[r2SCAN+rVV10] AlSn2Bi (space group R-3m): magnetic moment per atom = 0.00 μB per atom
[DFT-PBEsol] LiV4TlC42S8 (space group P3): density = 2.74 g/cm3, energy above the convex hull of competing phases = 34 meV/atom, electronic density of states at the Fermi level N(EF) = 0.11 per eV per atom